First-principles data

* 1T-titanium disulfide: DFT-PBE formation energy -1.30 eV/atom; vs experiment: formation enthalpy -407.1 kJ/mol (A (low-temperature solid), 298 K)
* lithium tetraborate (Li$_2$B$_4$O$_7$) [No. 110]: DFT-r2SCAN formation energy -2.58 eV/atom; vs experiment: formation enthalpy -804 kcal/mol, or -2.68 eV/atom (298 K)